First-principles data

crystal & symmetry & system & theory & result \\
\hline
Ni$_3$Co$_2$Si$_{10}$ & Immm & +1.5% uniaxial strain along [100] & r²SCAN & lattice constant a 3.827 Å; lattice constant b 5.293 Å; lattice constant c 18.88 Å; density 4.993 g/cm³; mean distance to the nearest neighbour 2.300 Å; shortest distance from Co to its first shell of neighbours 2.282 Å \\
SrMgHfTiO6 & F-43m & at 8 GPa & HSEsol & theoretical band gap 3.1 eV \\